{"compound": "Y₁₂InSn₃", "space_group": "P4/mmm", "method": "SevenNet-0 (machine-learned potential)", "remark": "without LO-TO splitting", "top optical phonon [cm-1]": 124}